Simulation summary

We ran r2SCAN ΔSCF on a Ga atom (with a share of the trapped electrons; neighbours O at 1.89, 2.03, 2.04 and 2.10 Å; nearest metal Ga at 2.42 Å; 3.63 Å from the defect) at an O vacancy holding one H (charge -1; as H on metal; the missing O was bonded to 3 Ga; nearest metals Ga at 1.9 Å, Ga at 2.0 Å, Ga at 2.2 Å, Ga at 3.0 Å and Ga at 3.2 Å) in amorphous-phase Ga2O3 (remark: not checked against measurements; a learned potential made the glass; metals trap two of the electrons; without the cell's charged background, about 0.2 eV higher per unit of positive charge) and found that its E_B(Ga 2p) − ⟨E_B(Ga 2p, defect-free film)⟩ is -1.10 eV. When substitutional La on the Ti site in amorphous TiB2 (site average) is calculated with DFT-r2SCAN (remark: not checked against measurements; a learned potential made the glass), the substitution energy with bulk La and bulk Ti as reference states is 3.46 eV.